DFT results

* CrNi$_2$ in P6$_3$/mmc, #194: PBEsol+SOC density of electronic states g(E) within roughly 0.2 eV on either side of the Fermi level 1.633 states/eV per atom, largest orbital moment magnitude on any atom 0.003 μ_B
* Si$_3$Sn$_2$ in Cm, #8, in the Ge$_2$Si$_3$ lattice: HSE06 hybrid DFT density of electronic states g(E) within roughly 0.2 eV on either side of the Fermi level 0.045 states/eV per atom